DFT results

A surface O atom (bonded to Si, and to Ge of the adsorbate; 0.1 Å below the adsorbate-free surface's top heavy atom) beside the adsorbed product of the step Ge-O-H* + Hf(NMe2)4 → Ge-O-Hf(NMe2)3* + HNMe2 (earlier: GeCl4 binds at O-H and loses Cl as HCl, then H2O replaces the grafted group's Cl with OH, releasing HCl (three times)) on α-cristobalite SiO2(101) with 4.9 single silanols per nm² (coverage 0.61 per nm²) was studied in HSE06 ΔSCF on r2SCAN+rVV10 geometries (remark: its lab check passed, but had no case like this; the product may have lower forms), where its EB(O 1s) (adsorbate-free surface E_vac = 0, calibrated to one experimental line) equals 537.36 eV and its binding energy offset of the oxygen 1s photoemission peak from the substrate's own peak equals -0.59 eV.